We ran DFT (LDA) on the (010) surface of BaAg2TiS4 [I222] (3.5 Å film) and found that its valence band maximum below the vacuum level is 5.9 eV.